compound & symmetry & functional & result \\
\hline
CsBaCrF₆ & Imma, No. 74 & r2SCAN+U & NN Cr–F separation 1.90 Å; NN Ba–F separation 2.51 Å; NN Cs–F separation 2.94 Å \\
TlInGa₂I₄ & P2/m, No. 10 & r2SCAN+rVV10 shifted to the HSE06 gap & nb(589 nm) 3.11; index of refraction for a-polarized light (589 nm) 3.11; refractive index at 589 nm normal to the ab plane 3.13 \\
Ba₂Zn₄Ge₃Bi & P4̄m2, No. 115 & r²SCAN & NN Zn–Ge separation 2.50 Å; NN Zn–Bi separation 2.79 Å; NN Ba–Zn separation 3.43 Å \\
ordered Ba₀.₈Ca₀.₂F₂ & I4/m, No. 87 & r²SCAN & magnitude of CQ(Ca) 0.043 MHz; highest pure quadrupole resonance frequency of calcium 0.009 MHz \\
Ca6RhBi2 & P-62m & r2SCAN+rVV10 & worst-axis ρ0λ 178 ×10⁻¹⁶ Ω m²; degree of spin polarization of the current -31 % \\
Sr₂BiFeO₆ & Fm3̄m, No. 225 & r2SCAN+U shifted to the HSE06 gap & refractive index n (λ → ∞) 2.27; clamped-ion dielectric permittivity ε(∞) 5.14; real refractive index (589 nm) 2.47; direct-transition absorption onset at α = 1 × 10⁴ cm⁻¹ 2.52 eV; calculated onset–gap separation (E_onset − E_gap) 1.05 eV; direct-transition absorption onset at α = 10 × 10⁴ cm⁻¹ 3.10 eV \\
C10H6BrN3S & P-1 & r2SCAN+rVV10 & m*h (23° off [11̄1]) 0.96 m₀; m*h (9° off [111]) 8.7 m₀; effective hole mass along a direction tilted 27° from the normal to the b–c plane 16 m₀ \\
AsPSe₄ & C2/c, No. 15 & r2SCAN+rVV10 & electron effective mass for density of states calculations 2.2 m₀; conduction band effective density of states Nc at room temperature 8e+19 cm^-3; energy separation to the next conduction band 0.10 eV; effective mass of a hole (m*h) 0.65 m₀; density of states effective mass of holes 1.1 m₀; effective valence band density of states (300 K) 2.9e+19 cm^-3 \\
Pd₂PtBi₄ & R3̄m, No. 166 & r²SCAN & mean Pd Bader volume 20.3 Å³; mean Pt Bader volume 23.2 Å³; mean Bi Bader volume 26.6 Å³ \\
NbNi2Al3 & P4/mmm & r²SCAN & average volume per atom 13.3 A^3/atom \\
Ti3PdN & I4/mcm & r²SCAN & reflectance trough wavelength 560 nm; dip reflectance 46 % \\
Ca₂Mg₃Ga₄ & Cmce, No. 64 & r²SCAN & average QTAIM charge of Ca 1.32 e; average QTAIM charge of Mg 1.39 e; average QTAIM charge of Ga -1.71 e \\
NaMn₃V₄O₁₂ & C2/m, No. 12 & r2SCAN+U & E_form -2.33 eV atom⁻¹ \\
KMnSnI₅ & C2/c, No. 15 & r2SCAN+U+rVV10 & largest sphere-integrated spin magnetisation 4.51 Bohr magnetons \\
Zr₃Mn₂Cu & P4/mmm, No. 123 & r²SCAN & C11 145 GPa; C12 56.3 GPa; C13 79.4 GPa; C33 108 GPa; C44 59.2 GPa; C66 32.0 GPa \\
Tl₃Ni₂F₇ & Cmmm, No. 65 & r2SCAN+U+rVV10 & Néel point 111 K; mean-field estimate of the ordering temperature 209 K; Curie–Weiss temperature -219 K; energy width of the spin-wave spectrum 54 meV; maximum magnon propagation speed 22 km s⁻¹ \\